{"formula": "cubic ZrSi (zirconium monosilicide)", "sg": "F-43m", "xc": "optPBE-vdW", "energy per atom referenced to the Cmcm structure [meV atom⁻¹]": 1235}
{"formula": "wolframite-type MgMoO4", "sg": "P2/c", "xc": "MACE-MPA-0 (machine-learned potential)", "remark": "doubtful: it includes the strain energy of another functional's geometry", "energy per atom referenced to the Cmcm structure [meV atom⁻¹]": 6.76}
{"formula": "tetragonal ZrSi2 (zirconium disilicide)", "sg": "I4/mmm", "xc": "HSE12s", "remark": "doubtful: it includes the strain energy of another functional's geometry", "energy per atom referenced to the Cmcm structure [meV atom⁻¹]": 321.4}
{"formula": "NbSi", "sg": "Fm-3m", "xc": "MACE-MPA-0 (machine-learned potential)", "energy per atom referenced to the Cmcm structure [meV atom⁻¹]": 357.4}
{"formula": "MgSeO4", "sg": "Pmn21", "xc": "BLYP", "remark": "doubtful: it includes the strain energy of another functional's geometry", "energy per atom referenced to the Cmcm structure [meV atom⁻¹]": 43.73}